Computed values

[PBEsol] AlAs (aluminium arsenide) (space group F-43m), in shear on (111) along [-1-12], other stresses relaxed (remark: past the first instability in r2SCAN): true shear stress at a shear strain of 31.5% = 9.46 GPa
[RPBE] Ge (germanium) (space group Fd-3m), ordered substitutional alloy with Sn occupying 1/16 of the Ge sites, neutral Ge15Sn cell of symmetry F-43m, in shear on (111) along [11-2], other stresses relaxed: true shear stress at a shear strain of 1.4% = 0.46 GPa, true shear stress at a shear strain of 3.5% = 1.11 GPa, true shear stress at a shear strain of 7% = 2.12 GPa, true shear stress at a shear strain of 10.5% = 3.00 GPa, true shear stress at a shear strain of 14% = 3.72 GPa, true shear stress at a shear strain of 17.5% = 4.23 GPa
[RPBE] SiC (carborundum) (space group P6_3mc), wurtzite structure, in shear on (10-10) along [-12-10], other stresses relaxed: true shear stress at a shear strain of 21% = 32.3 GPa, true shear stress at a shear strain of 24.5% = 34.2 GPa, true shear stress at a shear strain of 28% = 34.8 GPa, true shear stress at a shear strain of 31.5% = 34.0 GPa